Simulation summary

Within revTPSS, Sn substituting for As in Ru4AsP [P4mm] (1 in 4) is found to have a density of states within about 0.4 eV of the Fermi energy of 0.984 states/eV per atom.